DFT results

## [VOF<sub>3</sub>(H<sub>2</sub>O)<sub>2</sub>] species in an aqueous medium, dist. oct., spin mult. 1
B3LYP-D4/C-PCM with no outer waters results
O-H bond length of the most positive H: 0.973 Å
zero-point energy: 156.2 kJ/mol
coordination number of V: 6

## B19 MoPt, J ⟂ [001] within the (110) surface plane, single crystal, Fuchs-Sondheimer-type diffuse surfaces with p = 0
r²SCAN + a Boltzmann size-effect model results
remark: not checked against measurements; its bulk resistivity comes from a calculation that missed its lab check
thin-film resistivity at 295 K (5 nm thick): 27.1 μΩ cm
thin-film resistivity at 295 K (10 nm thick): 21.0 μΩ cm
thin-film resistivity at 295 K (20 nm thick): 18.0 μΩ cm

## OH-terminated amorphous TiO<sub>2</sub> (4.1 OH nm⁻²), reaction Mo(NtBu)2(NMe2)2 → Mo(NtBu)2(NMe2)* + NMe2* (Mo(NtBu)2(NMe2)2 = bis(tert-butylimido)bis(dimethylamido)molybdenum), 1.46 nm² surface unit cell, gas-phase pressure of 10 Pa
transition-state theory on rev-vdW-DF2//r²SCAN+rVV10 results
remark: this method missed its lab check on sticking probabilities; a higher saddle may lie on the way; a lower path may exist; one patch of a glass that a learned potential made; the product can fall back, so it assumes a further step that takes 1 s; the saddle covers only part of the step; the saddle may be that of another motion; with estimated vibrations
log10 of the net rate per site in s⁻¹, ignoring competing reactions (150 °C): -7.5
log10 of the net rate per site in s⁻¹, ignoring competing reactions (250 °C): -9.7
log10 of the net rate per site in s⁻¹, ignoring competing reactions (350 °C): -11.3
log10 of the net rate per site in s⁻¹, ignoring competing reactions (450 °C): -12.4

## 3-hexyne adsorbed on TiN(111), with a full layer of O in the places of the next N, and H on one O in three, coverage 0.62 per nm², intact
rev-vdW-DF2 results
remark: not checked against measurements; an idealized termination
adsorption energy (negative if bound): -0.78 eV

## amorphous indium gallium oxide with an atomic In:Ga ratio of 1:2, In atom (neighbours O at 2.10, 2.12, 2.13, 2.16, 2.23 and 2.42 Å; nearest metal In at 3.08 Å; 6.12 Å from the defect) at an O vacancy (charge +1; the missing O was bonded to 1 In and 2 Ga; nearest metals Ga at 1.7 Å, In at 1.9 Å, Ga at 2.3 Å, In at 2.7 Å and Ga at 3.5 Å)
LAK on r²SCAN geometries results
remark: a learned potential made the glass; this form is never the stable one in HSE06
net s spin on the atom (in its PAW sphere): 0.003 electrons
net p spin on the atom (in its PAW sphere): 0.001 electrons
net d spin on the atom (in its PAW sphere): 0.000 electrons

## Si(100)-2×1 surface saturated with H–Si–Si–OH dimers, all oriented the same way within a row, O atom (in CH4O2S, which has no bond to the surface; bonded to S) of reacted MeSO3H (split into CH4O2S (with no bond to the surface) and O (on Si)), adsorbate coverage of 0.85 per nm²
HSE06 ΔSCF on r²SCAN+rVV10 geometries results
remark: not checked against measurements; other products may be lower
core-level O 1s binding-energy shift (relative to O bonded to S in gaseous MeSO3H): -3.16 eV

## Zn and Ti co-doped wurtzite AlN (4.17% and 4.17% of cation sites, respectively), σ = 0, single SQS configuration, Al<sub>44</sub>Zn<sub>2</sub>Ti<sub>2</sub>N<sub>48</sub>
HSE06 results
longitudinal sound speed along c at open circuit: 10.59 km/s

## polar o-Hf<sub>0.5</sub>Zr<sub>0.5</sub>O<sub>2</sub> with 6.25% of the cations replaced by Al and 1.56% of the O sites left vacant as compensation, (001) thin film, in-plane biaxial strain -3%, one Hf<sub>15</sub>Zr<sub>15</sub>Al<sub>2</sub>O<sub>63</sub> quasirandom supercell, homogeneous ferroelectric switching with the path passing through the tetragonal polymorph
LDA results
remark: not checked against measurements
switching barrier: 66.3 meV per formula unit
energy of the reversed state relative to the start, with the dopants left in place: 43.8 meV per formula unit
spontaneous polarization (half the charge switched along c): 55.5 μC/cm²

## gas-phase dissociative ionization e⁻ + Rh(MeCp)2 → Rh(MeCp)⁺ + MeCp + 2 e⁻
ωB97M-V//ωB97X-D3(BJ) results
remark: not checked against measurements
thermochemical threshold energy at 0 K: 10.03 eV

## amorphous InGaZnO4 of low density (5.53 g/cm³), O atom (bonded to 2 In and 2 Zn at 2.04 to 2.21 Å), defect-free, quenched sample 2
r2SCAN results
remark: such values missed their lab check; a learned potential made the glass
quadrupole coupling C_Q of ¹⁷O: 0.91 MHz
field-gradient asymmetry η: 0.58

## the transition state for diffusion of C into the Mo(110) surface, 1.8 C atoms/nm², between its most stable site on the surface and that up to 2.15 Å deep
rev-vdW-DF2 results
height of C above the clean surface's top atoms: -0.25 Å
distance from C to the nearest Mo: 1.97 Å
Bader charge of C: -1.21 e

## α-cristobalite SiO<sub>2</sub>(101) surface with 4.9 single silanol groups per nm², surface O atom (bonded to Si, and to Hf of the adsorbate; 0.3 Å below the adsorbate-free surface's top heavy atom) beside the adsorbed product of the step O-Hf(C5H5)(NMe2)2* → O-Hf(C5H5)(NMeCH2)* + HNMe2 (earlier: HfCp(NMe2)3 binds at O-H and loses NMe2 as HNMe2), adsorbate coverage of 0.61 per nm²
r²SCAN on r²SCAN+rVV10 geometries results
remark: the product may have lower forms
Bader charge of O (ground state): -1.47 e
Bader charge of O (with the core hole, counting its charge): -0.83 e

## aqueous conversion of [Cu(C3H2O4)2(H2O)]²⁻ (square pyramidal, doublet, ligand bound by 4 carboxyl O) to [Cu(C3H2O4)2(H2O)2]²⁻ (square pyramidal, doublet, ligand bound by 3 carboxyl O), balanced by liquid water; ligand, in any protonation state: malonate
LC-ωPBE-D3(BJ)/SMD//B3LYP-D4 with no outer waters results
remark: not checked against measurements
standard Gibbs energy change at 25 °C: 27.3 kJ/mol

## Ce-doped t-ZrO<sub>2</sub> (P42/nmc) at 12.5% of cation sites, with dopants filling successive neighbouring cation planes perpendicular to the polar-phase c axis, fully relaxed Zr<sub>28</sub>Ce<sub>4</sub>O<sub>64</sub> supercell
r2SCAN results
shortest edge of the pseudocubic cell: 5.138 Å
middle edge of the pseudocubic cell: 5.143 Å
longest edge of the pseudocubic cell: 5.261 Å

## second transition state in the aqueous cleavage of the Si-Si bond of SiH(SiH3)2-SiH3 (a cluster model of silicon) by F⁻ with NH4⁺, 3 further explicit waters, etchant at 1 mol/L, its parts already together, associative path; at this point: Si-O forms and Si-Si breaks
B3LYP-D4/C-PCM results
Si-Si distance (bond to the leaving group): 4.101 Å
magnitude of the imaginary frequency: 70 cm-1
Si-O distance (forming bond): 3.173 Å
angle between the forming bond and the bond to the leaving group: 52 degrees

## BeTe in F-43m, twin lamella three spacings thick on (111), two interfaces together, periodic repeat of 59 Å
r2SCAN results
remark: not checked against measurements; a shift away from the gap comes only from the repetition
calculated band gap narrowing: -0.017 eV
valence band edge relative to the perfect crystal's: 0.015 eV
conduction band edge relative to the perfect crystal's: 0.032 eV

## aqueous oxidation of the Si-Si bond of Si(OH)-Si under the dimer of a nine-atom cage cut from Si(100) and capped with H (a cluster model of silicon) by H2O2, 1 M etchant, +3 explicit H2O, multi-step oxidation
LC-ωPBE-D3(BJ)/SMD//B3LYP-D4 results
remark: this method missed its lab check
Gibbs energy of the reactant complex relative to the separated reactants (25 °C): 19.7 kJ/mol
Gibbs energy of the first transition state relative to the separated reactants (Si-O forms and H transfer, 25 °C): 81.1 kJ/mol
Gibbs energy of the intermediate relative to the separated reactants (adduct, 25 °C): 80.8 kJ/mol
Gibbs energy of the second transition state relative to the separated reactants (Si-O forms, Si-Si breaks, O-O breaks and 3 H transfers, 25 °C): 104.6 kJ/mol
Gibbs energy of the product complex relative to the separated reactants (25 °C): -480.8 kJ/mol

## interstitial Cl in amorphous In-Ga-Zn oxide (In:Ga:Zn = 4:2:3), mean over sites, Fermi level at the conduction band minimum, against ½Cl2
r2SCAN results
remark: a learned potential made the glass; not checked against measurements
formation energy (charge -1): -0.78 eV

## bare NiAl(110), Si atom (in C2H6ClSi; bonded to 2 C and Cl, and to Ni of the surface) of reacted SiMe2Cl2 (split into C2H6ClSi (on Al and Ni) and Cl (on Al and Ni)), coverage 1.08 per nm²
PBEsol ΔSCF on r²SCAN+rVV10 geometries results
remark: not checked against measurements; other products may be lower
core-level Si 2p3/2 binding-energy shift (relative to Si bonded to 2 C and 2 Cl in gaseous SiMe2Cl2, after adding the adsorbate-free surface's work function): -2.82 eV

## O vacancy near the amorphous Al<sub>2</sub>O<sub>3</sub>/amorphous In<sub>3</sub>GaZn<sub>2</sub>O<sub>8</sub> interface, d = 3.2 Å from interface 1 into a-Al<sub>2</sub>O<sub>3</sub>, local coordination 3 × Al, E<sub>F</sub> = E<sub>V</sub> (a-In<sub>3</sub>GaZn<sub>2</sub>O<sub>8</sub>), μ ref. O<sub>2</sub> molecule
HSE06 results
remark: one site in one model; not checked against measurements
formation energy (charge +1): 2.87 eV
formation energy (charge 0): 5.55 eV

## polar o-Hf<sub>0.5</sub>Zr<sub>0.5</sub>O<sub>2</sub> with 6.25% of the cations replaced by Y and 1.56% of the O sites left vacant as compensation, polar-phase (001) in-plane lattice, ε<sub>∥</sub> = -1%, this phase in its lowest-energy epitaxial orientation, single quasirandom Hf<sub>15</sub>Zr<sub>15</sub>Y<sub>2</sub>O<sub>63</sub> supercell
LDA results
remark: not checked against measurements
shortest edge of the pseudocubic cell: 4.962 Å
middle edge of the pseudocubic cell: 5.079 Å
longest edge of the pseudocubic cell: 5.155 Å

## gas-phase reaction AlHCl2 → AlHCl + Cl
a collision-limit estimate on CCSD(T)//PBE0-D3(BJ) results
remark: not checked against measurements
log10 of an upper bound on the high-pressure rate constant in s⁻¹ (200 °C): -37.1
log10 of an upper bound on the high-pressure rate constant in s⁻¹ (300 °C): -27.7
log10 of an upper bound on the high-pressure rate constant in s⁻¹ (400 °C): -21.1

## hydrogenated amorphous silicon carbon nitride (SiCN:H) with 39 at.% H (model composition Si<sub>36</sub>N<sub>22</sub>C<sub>28</sub>H<sub>54</sub>), reaction Si-N + H2 → Si-H + H-N of one molecule with one Si-N bond, for a single 1.79 Å bond selected for its low transition-state energy, attacked Si coordinated by 1 N and 3 C, leaving N by 3 Si at 106° and 115° to that bond
r²SCAN+rVV10 results
remark: barely checked against measurements; the glass is a bond-switching model; other bonds change too; probably about 0.2 eV too low, to judge by coupled cluster on molecules; the highest of 2 saddles
transition-state energy (relative to the free gas and the empty glass): 1.64 eV
activation barrier (from the molecule's lowest state beside the bond): 1.74 eV

## a single Cu adatom on W(100)
r²SCAN+rVV10 results
remark: this method missed its lab check on metal adatoms; the program warned about an electronic state; the slab's magnetism may be an artefact
adsorption energy from the free atom (negative if bound): -4.326 eV